First-principles data

DFT (r2SCAN) gives Rh-site Mo at the coincidence interface of RhAl(110) on O-terminated α-quartz SiO2(0001) (solute at the most compressed of the Rh sites, 1.25 nm² of interface per solute, matching 10:6 surface unit cells, rotated 0°, SiO2 at 0.9% and -1.1% strain) (remark: not checked against measurements; an idealized interface, with no sites tried inside the SiO2; the partner has distorted) an E_seg relative to a substitutional site in bulk RhAl (negative if bound) of 0.41 eV.